Compound & Space group & System & Functional & Remark & Result \\
\hline
P42/mnm MgF2(100) on Pm-3m KZnF3(100) & - & - & r2SCAN+rVV10 & - & work of separation 0.757 J/m^2; d_min (film–substrate) 1.88 angstrom; dipole potential step across the interface 1.20 eV \\
F-43m GaAs(110) on I4mm BaSrTi2O6(100) [perovskite (110)] & - & - & r2SCAN+rVV10 & - & work of separation 0.602 J/m^2; d_min (film–substrate) 1.96 angstrom; dipole potential step across the interface 1.15 eV \\
ZrNbAl6 & No. 123 & - & DFT (r2SCAN) & - & bulk modulus B 122 GPa \\
P63/mmc Ti2GaC(10-10)/P42/mnm SnO2(110) interface & - & - & r2SCAN+rVV10 with HSE06 band edges & this method failed a lab check: a barrier's change between two metals on one substrate & Schottky barrier Φ_n -0.500 eV; Schottky barrier Φ_p 3.35 eV \\
P63mc CdSe(0001)A/P-3m1 Ge2Sb2Te5(0001) interface, fit 2 & - & - & r2SCAN+rVV10 & - & work of separation 0.362 J/m^2; d_min (film–substrate) 3.21 angstrom; dipole potential step across the interface 0.436 eV \\
Pm-3m Sc3InN(111)/P63mc AlN(0001)A interface & - & - & r2SCAN+rVV10 with HSE06 band edges & this method failed a lab check: a barrier's change between two metals on one substrate & Schottky barrier Φ_n 2.61 eV; Schottky barrier Φ_p 3.03 eV \\
P42/mnm SnO2(100)/R-3 SbI3(10-11) interface, fit 2 & - & - & r2SCAN+rVV10 with HSE06 band edges & - & E_v(SnO2) - E_v(SbI3) -2.55 eV; E_c(SnO2) - E_c(SbI3) -1.88 eV \\
Y3Zr3NiSb2 & P-62m & - & DFT (PBEsol) & - & E_f -0.64 eV atom⁻¹ \\
Cr(110) on Ti2N(110) (anti-rutile structure) & - & - & r2SCAN+rVV10 & - & work of separation 3.29 J/m^2; adhesion work (no more than twice the surface energy of the metal) 3.29 J/m^2; contact angle 87.1 deg; metal–substrate distance 1.83 angstrom \\
P21/m TaS3(10-1) on P63mc ZnO(10-10) & - & - & r2SCAN+rVV10 & - & d_min (film–substrate) 2.37 angstrom; dipole potential step across the interface -0.413 eV \\
R-3c Al2O3(01-12) on F-43m CdTe(110) & - & - & r2SCAN+rVV10 & - & work of separation 0.551 J/m^2; d_min (film–substrate) 2.35 angstrom; dipole potential step across the interface -0.342 eV \\
CsCl-type MgPd & Pm-3m & (110) surface & DFT (r2SCAN) & - & γ_surf 1.19 J/m^2 \\
Fm-3m Al(100) on C2/c BiVO4(010) & - & - & r2SCAN+rVV10 & this method failed a lab check: work of separation & work of separation 1.49 J/m^2 \\
Im-3m Fe(100)/Fm-3m NaF(100) interface & - & - & r2SCAN+rVV10 & this method failed a lab check: work of separation & work of separation 0.364 J/m^2 \\
Fm-3m Pt(111)/R-3m KPrTe2(10-14) interface & - & - & r2SCAN+rVV10 with HSE06 band edges & this method failed a lab check: a barrier's change between two metals on one substrate; 4f levels left out & Schottky barrier Φ_n 0.722 eV; Schottky barrier Φ_p 0.879 eV \\
NaSbO3/BiSc0.5Al0.5O3 heterostructure, coherently strained to (001)-oriented LaAl0.5Sc0.5O3 & - & - & a dielectric-dependent hybrid + spin-orbit coupling & - & E_v(NaSbO3) - E_v(BiSc0.5Al0.5O3) -1.61 eV; calculated band gap E_g of NaSbO3 3.17 eV; calculated band gap E_g of BiSc0.5Al0.5O3 3.11 eV \\